First-principles data

SiCl(CH3)3 + N2H4 → Si(CH3)3(NHNH2) + HCl (gas-phase protonolysis)
functional: ωB97M-V//ωB97X-D3(BJ)
Eckart tunneling coefficient of the highest-lying transition state at 100 °C: 1
Eckart tunneling coefficient of the highest-lying transition state at 200 °C: 1
Eckart tunneling coefficient of the highest-lying transition state at 300 °C: 1
Eckart tunneling coefficient of the highest-lying transition state at 400 °C: 1

the gas-phase abstraction GeCl4 + SiCl3 → GeCl3 + SiCl4
functional: ωB97M-V//ωB97X-D3(BJ)
Eckart tunneling coefficient of the highest-lying transition state at 100 °C: 1.1
Eckart tunneling coefficient of the highest-lying transition state at 200 °C: 1.1
Eckart tunneling coefficient of the highest-lying transition state at 300 °C: 1
Eckart tunneling coefficient of the highest-lying transition state at 400 °C: 1

the gas-phase abstraction InCl3 + H → InCl2 + HCl
functional: ωB97M-V//ωB97X-D3(BJ)
Eckart tunneling coefficient of the highest-lying transition state at 100 °C: 1.3
Eckart tunneling coefficient of the highest-lying transition state at 200 °C: 1.2
Eckart tunneling coefficient of the highest-lying transition state at 300 °C: 1.1
Eckart tunneling coefficient of the highest-lying transition state at 400 °C: 1.1

the gas-phase reaction Al(CH3)3 + SiH3OH → Al(OSiH3)(CH3)2 + CH4, second reactant: a molecular model of a lone silanol, in its smallest model; surface modeled: silica
functional: ωB97M-V//ωB97X-D3(BJ)
Eckart tunneling coefficient of the highest-lying transition state at 100 °C: 1
Eckart tunneling coefficient of the highest-lying transition state at 200 °C: 1
Eckart tunneling coefficient of the highest-lying transition state at 300 °C: 1
Eckart tunneling coefficient of the highest-lying transition state at 400 °C: 1

gas-phase protolysis RhCp(CO)2 + CH3OH → Rh(CH3O)(CO)2 + CpH
functional: ωB97M-V//ωB97X-D3(BJ)
Eckart tunneling coefficient of the highest-lying transition state at 100 °C: 1
Eckart tunneling coefficient of the highest-lying transition state at 200 °C: 1
Eckart tunneling coefficient of the highest-lying transition state at 300 °C: 1
Eckart tunneling coefficient of the highest-lying transition state at 400 °C: 1

TaF5 + HCl → TaClF4 + HF (gas-phase protonolysis)
functional: ωB97M-V//ωB97X-D3(BJ)
Eckart tunneling coefficient of the highest-lying transition state at 100 °C: 1
Eckart tunneling coefficient of the highest-lying transition state at 200 °C: 1
Eckart tunneling coefficient of the highest-lying transition state at 300 °C: 1
Eckart tunneling coefficient of the highest-lying transition state at 400 °C: 1

the gas-phase protolysis RuCl4 + CH3OH → Ru(CH3O)Cl3 + HCl
functional: ωB97M-V//ωB97X-D3(BJ)
Eckart tunneling coefficient of the highest-lying transition state at 100 °C: 0.99
Eckart tunneling coefficient of the highest-lying transition state at 200 °C: 0.97
Eckart tunneling coefficient of the highest-lying transition state at 300 °C: 0.97
Eckart tunneling coefficient of the highest-lying transition state at 400 °C: 0.96

addition reaction MoO2Cl2 + SiH4 → Mo(SiH3O)(OH)Cl2 in the gas phase
functional: ωB97M-V//ωB97X-D3(BJ)
κ_Eck at 100 °C for the highest TS along the path on the singlet PES: 5.1
κ_Eck at 200 °C for the highest TS along the path on the singlet PES: 2.4
κ_Eck at 300 °C for the highest TS along the path on the singlet PES: 1.8
κ_Eck at 400 °C for the highest TS along the path on the singlet PES: 1.5

gas-phase reaction MoCl5 + SiH(OSiH3)3 → MoHCl4 + SiCl(OSiH3)3, second reactant: a molecular model of a hydride; surface modeled: silica
functional: ωB97M-V//ωB97X-D3(BJ)
Eckart tunneling coefficient of the highest-lying transition state at 100 °C: 1
Eckart tunneling coefficient of the highest-lying transition state at 200 °C: 1
Eckart tunneling coefficient of the highest-lying transition state at 300 °C: 1
Eckart tunneling coefficient of the highest-lying transition state at 400 °C: 1

TiCl4 + N2H4 → Ti(NH2NH)Cl3 + HCl (gas-phase protonolysis)
functional: ωB97M-V//ωB97X-D3(BJ)
Eckart tunneling coefficient of the highest-lying transition state at 100 °C: 1
Eckart tunneling coefficient of the highest-lying transition state at 200 °C: 1
Eckart tunneling coefficient of the highest-lying transition state at 300 °C: 1
Eckart tunneling coefficient of the highest-lying transition state at 400 °C: 1

gas-phase metathesis Si(CH3)3(N(CH3)2) + Zn(C2H5)2 → Si(CH2CH3)(CH3)2(N(CH3)2) + Zn(C2H5)(CH3)
functional: ωB97M-V//ωB97X-D3(BJ)
Eckart tunneling coefficient of the highest-lying transition state at 100 °C: 1
Eckart tunneling coefficient of the highest-lying transition state at 200 °C: 1
Eckart tunneling coefficient of the highest-lying transition state at 300 °C: 1
Eckart tunneling coefficient of the highest-lying transition state at 400 °C: 1

gas-phase ligand exchange Pt(CH3)2(cod) + SiH2Cl2 → Pt(CH3)(cod)Cl + SiH2ClCH3, cod: 1,5-cyclooctadiene
functional: ωB97M-V//ωB97X-D3(BJ)
Eckart tunneling coefficient of the highest-lying transition state at 100 °C: 1
Eckart tunneling coefficient of the highest-lying transition state at 200 °C: 1
Eckart tunneling coefficient of the highest-lying transition state at 300 °C: 1
Eckart tunneling coefficient of the highest-lying transition state at 400 °C: 1

gas-phase protolysis Ir(C2H4)2Cp + HCOOH → Ir(C2H4)2(HCOO) + CpH
functional: ωB97M-V//ωB97X-D3(BJ)
Eckart tunneling coefficient of the highest-lying transition state at 100 °C: 4.3
Eckart tunneling coefficient of the highest-lying transition state at 200 °C: 2.5
Eckart tunneling coefficient of the highest-lying transition state at 300 °C: 1.9
Eckart tunneling coefficient of the highest-lying transition state at 400 °C: 1.6

gas-phase protolysis MoO2Cl2 + (CH3)2NNH2 → MoO2(CH3N(CH3)NH)Cl + HCl
functional: ωB97M-V//ωB97X-D3(BJ)
Eckart tunneling coefficient of the highest-lying transition state at 100 °C: 1.2
Eckart tunneling coefficient of the highest-lying transition state at 200 °C: 1.1
Eckart tunneling coefficient of the highest-lying transition state at 300 °C: 1.1
Eckart tunneling coefficient of the highest-lying transition state at 400 °C: 1.1

SiH2Cl2 + HCl → SiHCl3 + H2 (gas-phase protonolysis)
functional: ωB97M-V//ωB97X-D3(BJ)
Eckart tunneling coefficient of the highest-lying transition state at 100 °C: 1.8
Eckart tunneling coefficient of the highest-lying transition state at 200 °C: 1.4
Eckart tunneling coefficient of the highest-lying transition state at 300 °C: 1.3
Eckart tunneling coefficient of the highest-lying transition state at 400 °C: 1.2

silyl-transfer reaction WF6 + SiH2Cl2 → W(SiHCl2)F5 + HF in the gas phase
functional: ωB97M-V//ωB97X-D3(BJ)
Eckart tunneling coefficient of the highest-lying transition state at 100 °C: 2.9
Eckart tunneling coefficient of the highest-lying transition state at 200 °C: 1.9
Eckart tunneling coefficient of the highest-lying transition state at 300 °C: 1.5
Eckart tunneling coefficient of the highest-lying transition state at 400 °C: 1.3

gas-phase ligand-exchange reaction MoBr4 + Si2H6 → MoHBr3 + SiH3SiH2Br
functional: ωB97M-V//ωB97X-D3(BJ)
Eckart tunneling coefficient of the highest-lying transition state at 100 °C: 1
Eckart tunneling coefficient of the highest-lying transition state at 200 °C: 1
Eckart tunneling coefficient of the highest-lying transition state at 300 °C: 1
Eckart tunneling coefficient of the highest-lying transition state at 400 °C: 1

gas-phase ligand-exchange reaction SiHCl3 + BCl3 → SiCl4 + BHCl2
functional: ωB97M-V//ωB97X-D3(BJ)
Eckart tunneling coefficient of the highest-lying transition state at 100 °C: 1
Eckart tunneling coefficient of the highest-lying transition state at 200 °C: 1
Eckart tunneling coefficient of the highest-lying transition state at 300 °C: 1
Eckart tunneling coefficient of the highest-lying transition state at 400 °C: 1

gas-phase oxidative addition Ru(CH3)Cp(CO) + NH3 → RuH(CH3)(NH2)Cp(CO)
functional: ωB97M-V//ωB97X-D3(BJ)
Eckart tunneling coefficient of the highest-lying transition state at 100 °C: 1.8
Eckart tunneling coefficient of the highest-lying transition state at 200 °C: 1.4
Eckart tunneling coefficient of the highest-lying transition state at 300 °C: 1.3
Eckart tunneling coefficient of the highest-lying transition state at 400 °C: 1.2

gas-phase reaction MoOF4 + SiH3NHSiH3 → Mo(N(SiH3)2)(OH)F4, second reactant: a molecular model of an imide bridge; surface modeled: silicon nitride
functional: ωB97M-V//ωB97X-D3(BJ)
Eckart tunneling coefficient of the highest-lying transition state at 100 °C: 2.5
Eckart tunneling coefficient of the highest-lying transition state at 200 °C: 1.7
Eckart tunneling coefficient of the highest-lying transition state at 300 °C: 1.4
Eckart tunneling coefficient of the highest-lying transition state at 400 °C: 1.3

gas-phase ligand-exchange reaction Ti(CH3)Cl3 + Si2H6 → TiHCl3 + CH3SiH2SiH3
functional: ωB97M-V//ωB97X-D3(BJ)
Eckart tunneling coefficient of the highest-lying transition state at 100 °C: 1.1
Eckart tunneling coefficient of the highest-lying transition state at 200 °C: 1
Eckart tunneling coefficient of the highest-lying transition state at 300 °C: 1
Eckart tunneling coefficient of the highest-lying transition state at 400 °C: 1

gas-phase oxidative addition MoCp(CO)(NO) + CH3OH → MoH(CH3O)Cp(CO)(NO)
functional: ωB97M-V//ωB97X-D3(BJ) (ωB97X-V for some structures)
Eckart tunneling coefficient of the highest-lying transition state at 100 °C: 0.88
Eckart tunneling coefficient of the highest-lying transition state at 200 °C: 0.87
Eckart tunneling coefficient of the highest-lying transition state at 300 °C: 0.87
Eckart tunneling coefficient of the highest-lying transition state at 400 °C: 0.87

gas-phase ligand exchange Rh(cod)Cp + Al(CH3)3 → Rh(CH3)(cod) + Al(CH3)2Cp, cod: 1,5-cyclooctadiene
functional: ωB97M-V//ωB97X-D3(BJ)
Eckart tunneling coefficient of the highest-lying transition state at 100 °C: 1
Eckart tunneling coefficient of the highest-lying transition state at 200 °C: 1
Eckart tunneling coefficient of the highest-lying transition state at 300 °C: 1
Eckart tunneling coefficient of the highest-lying transition state at 400 °C: 1

the gas-phase protolysis BCl3 + CH3CH(CH3)OH → BCl2OCH(CH3)2 + HCl
functional: ωB97M-V//ωB97X-D3(BJ)
Eckart tunneling coefficient of the highest-lying transition state at 100 °C: 1.9
Eckart tunneling coefficient of the highest-lying transition state at 200 °C: 1.5
Eckart tunneling coefficient of the highest-lying transition state at 300 °C: 1.3
Eckart tunneling coefficient of the highest-lying transition state at 400 °C: 1.2